At the DFT-PBEsol level, Ir(Zn)^0 in Mg2Ir5ZnB2 [P4/mbm] (40-atom cell, from the pure elements) (remark: doubtful) shows an E_f of 1.6 eV. At the r2SCAN+rVV10 level, H(i)^0 in MnV2ZrO6 [R3] (40-atom cell, from the pure elements) (remark: doubtful: it includes the strain energy of another functional's geometry) shows an E_f of 0.8 eV. According to DFT-HSE06, Mg(Ga)^0 in MgLaGa2Al [I-4m2] (25-atom cell, from the pure elements) (remark: doubtful: it includes the strain energy of another functional's geometry) has an E_f of 1.0 eV. At the PET-MAD-S 1.6 (machine-learned potential) level, a neutral Ti vacancy in CaTi2Ga4 [I4/mmm] (28-atom cell, from the pure elements) shows an E_f of 1.8 eV. According to PET-OMAD-S (machine-learned potential), V(Al)^0 in Ca2Rh4AlSi3 [P-4m2] (40-atom cell, from the pure elements) has an E_f of 1.5 eV. According to mBEEF, a neutral Te interstitial in W2SeTe3 [P-3m1] (48-atom cell, from the pure elements) (remark: doubtful: it includes the strain energy of another functional's geometry) has an E_f of 2.6 eV. At the BEEF-vdW level, V(Zr)^0 (14-fold site) in Zr3GaO [Cmcm] (30-atom cell, from the pure elements) (remark: doubtful: it includes the strain energy of another functional's geometry) shows an E_f of 2.3 eV. According to DFT-HSE06, N(i)^0 in Ti5Si3O [P63/mcm] (36-atom cell, from the pure elements) (remark: doubtful: it includes the strain energy of another functional's geometry) has an E_f of 0.1 eV. According to rev-vdW-DF2, V(Se)^0 (site 7 of 8) in ordered NbW0.5Mo0.5Se4 [P3m1] (36-atom cell, from the pure elements) (remark: doubtful: it includes the strain energy of another functional's geometry) has an E_f of 2.6 eV. According to DFT-PBEsol, Ru(Hf)^0 (site 2 of 3) in Hf5TaRu6 [Immm] (24-atom cell, from the pure elements) has an E_f of 2.6 eV. According to DFT-PBEsol, V(Ge)^0 in ScNbGe [I4/mmm] (30-atom cell, from the pure elements) has an E_f of 3.4 eV. According to rVV10, V(Pt)^0 (site 5 of 5) in ordered PtS0.2Se1.6Te0.2 [P3m1] (45-atom cell, from the pure elements) has an E_f of 2.1 eV.